Calculated properties

Q: What does r2SCAN+rVV10 give for C12H12N2OS (space group P21)?
A: The mean Bader basin volume V_Bader of C is 9.5 Å^3, the mean Bader basin volume V_Bader of H is 6.1 Å^3, the mean Bader basin volume V_Bader of O is 13.3 Å^3, the mean Bader basin volume V_Bader of N is 14.3 Å^3 and the mean Bader basin volume V_Bader of S is 34.1 Å^3.

Q: What does r2SCAN meta-GGA give for Ge2O4Sn (space group P42/mbc)?
A: The mean Bader basin volume V_Bader of Sn is 9.8 Å^3, the mean Bader basin volume V_Bader of Ge is 20.2 Å^3 and the mean Bader basin volume V_Bader of O is 13.8 Å^3.

Q: What does r2SCAN meta-GGA give for V2CoNiIr2Al2 (space group P-4m2)?
A: The mean Bader basin volume V_Bader of V is 9.2 Å^3, the mean Bader basin volume V_Bader of Co is 13.1 Å^3, the mean Bader basin volume V_Bader of Ni is 13.3 Å^3, the mean Bader basin volume V_Bader of Ir is 24.4 Å^3 and the mean Bader basin volume V_Bader of Al is 5.0 Å^3.

Task: estimate the r2SCAN meta-GGA result for NiIr2 intermetallic (space group Cmcm).
Answer: mean Bader basin volume V_Bader of Ni 9.6 Å^3 and mean Bader basin volume V_Bader of Ir 14.8 Å^3